Calculated properties

Compound, Case, Method, Remark, "log10 of the site-normalised net rate (s⁻¹) at 150 °C, parallel reactions not considered", "log10 of the site-normalised net rate (s⁻¹) at 250 °C, parallel reactions not considered", "log10 of the site-normalised net rate (s⁻¹) at 350 °C, parallel reactions not considered", "log10 of the site-normalised net rate (s⁻¹) at 450 °C, parallel reactions not considered"
"dried amorphous SiO2 with 1.4 × 10¹⁴ free OH/cm² and strained, exposed surface Si", "reaction Ge2H6 → Ge2H5* + H* (with the H going to the surface's O, opening one of the surface's Si-O bonds), 1.45 nm² supercell, gas pressure 10 Pa", transition-state theory on optB88-vdW//r²SCAN+rVV10, r2SCAN+rVV10 missed its lab check on sticking probabilities; one patch of a glass that a learned potential made; the slab has a lower form, -7.9, -6.2, -5.1, -4.4